Compound & Symmetry & System & Theory & Remark & Surface energy [J/m2] \\
\hline
orthorhombic Co$_3$Ni$_4$Pt(010) surface & Pmmm & - & r²SCAN & - & 2.47 \\
VCo & Pm-3m & (211) surface & r2SCAN+rVV10 & - & 3.32 \\
triclinic CdBr$_3$Cl$_2$(011) surface & P$\bar{1}$ & - & r2SCAN+rVV10 & - & 0.18 \\
L11 PtCu(01$\bar{1}$2) surface & - & - & r²SCAN & - & 1.71 \\
trigonal NiSi$_5$(10$\bar{1}$2) surface & P$\bar{3}$m1 & spin-paired calculation & r²SCAN & - & 1.51 \\
orthorhombic HgF$_2$ (mercury difluoride) & Cmce & (151) surface plane & r²SCAN & perhaps lowered by a distortion & 0.37 \\
monoclinic HfTiMnNiSi$_2$(101) surface & P2$_1$/m & - & r2SCAN+rVV10 & - & 2.67 \\
rhombohedral Fe$_3$AlC(01$\bar{1}$2) surface & R$\bar{3}$m & - & r²SCAN & - & 2.42 \\
tetragonal Sr$_2$MgMn$_2$As$_2$O$_2$(106) surface & I4/mmm & - & r²SCAN & - & 1.27 \\
trigonal NaBaAsO$_4$(10$\bar{1}$0) surface & P3m1 & - & r²SCAN & perhaps lowered by a distortion & 0.63 \\
SnHgK2Te4(301) surface & I-42m, tetragonal & - & r2SCAN+rVV10 & - & 0.39 \\
Na5Cd4ReO10 & C2/m & (131) surface & r2SCAN+rVV10 & - & 0.90 \\